Calculated properties

r2SCAN+rVV10 gives one N2 molecule in amorphous-phase Ga$_{2}$O$_{3}$ (at one cell's bottleneck, in a ring of 5 Ga and 5 O atoms, centred 1.68 Å from the nearest atom of the undisturbed glass, closest contact N to O 2.17 Å) (remark: not checked against measurements; a learned potential made the glass; for the intact gas, which may also react with the glass; a lower path may be missing) an E$_{TS}$ − E$_{gas}$ for permeation (TS: highest point of the easiest path through the glass, gas: free-gas reference state) of 4.32 eV, a diffusion activation energy E$_{D}$ (maximum along the most favourable pathway through the glass, measured from the most stable site) of 3.54 eV and a ZPE correction to the permeation barrier of 0.08 eV. r2SCAN on r2SCAN+rVV10 geometries gives one HF molecule in amorphous-phase GeSe$_{2}$ (single-cell bottleneck, center-to-nearest-atom distance 2.07 Å in the pristine glass, closest approach 2.05 Å between H and Se) (remark: not checked against measurements; a learned potential made the glass; a lower path may be missing) an E$_{TS}$ − E$_{gas}$ for permeation (TS: highest point of the easiest path through the glass, gas: free-gas reference state) of 0.29 eV and a diffusion activation energy E$_{D}$ (maximum along the most favourable pathway through the glass, measured from the most stable site) of 0.63 eV. PBE0-D3(BJ) on r2SCAN+rVV10 geometries gives one He atom in amorphous-phase Na$_{2}$Si$_{2}$O$_{5}$ (remark: not checked against measurements; a learned potential made the glass; in some cells the top is approximate, as no saddle converged) an energy barrier for permeation from the gas phase to the highest saddle point on the most favourable path through the glass, median across 5 simulation cells of 0.57 eV and a median diffusion barrier over 5 cells (highest point on the lowest-barrier path through the glass, relative to the lowest-energy site) of 0.61 eV. r2SCAN on r2SCAN+rVV10 geometries predicts that one Cl2 molecule in amorphous TiSi2O6 (at one cell's bottleneck, in a ring of 4 Ti, 5 Si and 9 O atoms, centred 2.2 Å from the nearest atom of the undisturbed glass, closest contact Cl to O 2.61 Å) (remark: not checked against measurements; a learned potential made the glass; bonds of the glass change; for the intact gas, which may also react with the glass; counted from a lower form of the glass; a lower path may be missing) has an E$_{TS}$ − E$_{gas}$ for permeation (TS: highest point of the easiest path through the glass, gas: free-gas reference state) of 2.66 eV and a diffusion activation energy E$_{D}$ (maximum along the most favourable pathway through the glass, measured from the most stable site) of 2.17 eV. r2SCAN+rVV10 predicts that one NO molecule in amorphous SiBCN containing 8 atomic percent hydrogen (modeled as Si$_{28}$B$_{24}$N$_{54}$C$_{8}$H$_{10}$) (at one cell's bottleneck, in a ring of 2 Si, 5 B, 2 C and 5 N atoms, centred 1.23 Å from the nearest atom of the undisturbed glass, closest contact O to H 1.81 Å) (remark: not checked against measurements; the glass is a bond-switching model; the search can miss sites where the gas takes an electron or reacts; for the intact gas, which may also react with the glass) has an E$_{TS}$ − E$_{gas}$ for permeation (TS: highest point of the easiest path through the glass, gas: free-gas reference state) of 1.37 eV, a diffusion activation energy E$_{D}$ (maximum along the most favourable pathway through the glass, measured from the most stable site) of 1.80 eV and a ZPE correction to the permeation barrier of 0.06 eV. r2SCAN on r2SCAN+rVV10 geometries gives one Kr atom in amorphous-phase Y$_{2}$Si$_{2}$O$_{7}$ (at one cell's bottleneck, in a ring of 4 Y, 1 Si and 5 O atoms, centred 1.51 Å from the nearest atom of the undisturbed glass, closest contact Kr to O 2.53 Å) (remark: not checked against measurements; a learned potential made the glass; bonds of the glass change; counted from a lower form of the glass; a lower path may be missing) an E$_{TS}$ − E$_{gas}$ for permeation (TS: highest point of the easiest path through the glass, gas: free-gas reference state) of 5.00 eV and a diffusion activation energy E$_{D}$ (maximum along the most favourable pathway through the glass, measured from the most stable site) of 3.54 eV. r2SCAN+rVV10 gives one triplet O2 molecule in amorphous-phase ZrO$_{2}$ (at one cell's bottleneck, in a ring of 4 Zr and 4 O atoms, centred 1.69 Å from the nearest atom of the undisturbed glass, closest contact O to O 2.18 Å) (remark: not checked against measurements; a learned potential made the glass; bonds of the glass change; the search can miss sites where the gas takes an electron or reacts; for the intact gas, which may also react with the glass; the gas is partly an ion, which semilocal DFT favours; some of the gas's spin passes to the glass; a lower path may be missing) an E$_{TS}$ − E$_{gas}$ for permeation (TS: highest point of the easiest path through the glass, gas: free-gas reference state) of 3.99 eV, a diffusion activation energy E$_{D}$ (maximum along the most favourable pathway through the glass, measured from the most stable site) of 3.22 eV and a ZPE correction to the permeation barrier of 0.06 eV. rev-vdW-DF2 on r2SCAN+rVV10 geometries predicts that one H2 molecule in amorphous ZrSiO4 (at one cell's bottleneck, in a ring of 3 Zr, 2 Si and 5 O atoms, centred 1.6 Å from the nearest atom of the undisturbed glass, closest contact H to O 1.98 Å) (remark: not checked against measurements; a learned potential made the glass; bonds of the glass change) has an E$_{TS}$ − E$_{gas}$ for permeation (TS: highest point of the easiest path through the glass, gas: free-gas reference state) of 1.02 eV and a diffusion activation energy E$_{D}$ (maximum along the most favourable pathway through the glass, measured from the most stable site) of 1.15 eV.